DFT results

According to r2SCAN, trigonal CsCrH3 (cesium chromium hydride) (space group P3_121) has a net spin moment of 0.80 μ_B/atom.
At the PBE level, tetragonal NaFeAs (sodium iron arsenide) (space group P4/nmm) shows a net spin moment of 0.00 μ_B/atom.
According to r²SCAN+U, triclinic Mn4AsBr5 (space group P1) has a net spin moment of 0.00 μ_B/atom.
According to r2SCAN, monoclinic RbAuBr3 (rubidium gold bromide) (space group C2/m) has a net spin moment of 0.00 μ_B/atom.
At the r²SCAN+U level, Li3Fe2SnO6 (space group P-1) shows a net spin moment of 0.00 μ_B/atom.
At the PBE level, cubic Li2IrSn intermetallic (space group F-43m) shows a net spin moment of 0.00 μ_B/atom.
According to r²SCAN+rVV10, α-MgSO4 has a net spin moment of 0.00 μ_B/atom.
At the r2SCAN level, hexagonal TiVCu2Sn2 intermetallic (space group P6_3/mmc) shows a net spin moment of 0.00 μ_B/atom.
According to PBE, trigonal CuGaF6 (copper gallium fluoride) (space group P321) has a net spin moment of 0.00 μ_B/atom.
According to r2SCAN, rhombohedral VSiO3 (space group R-3) has a net spin moment of 0.00 μ_B/atom.
At the r2SCAN level, tetragonal ZrCuZn intermetallic (space group P4_122) shows a net spin moment of 0.42 μ_B/atom.
At the HSEsol level, rhombohedral Ba2NBr (space group R-3m) shows a net spin moment of 0.00 μ_B/atom.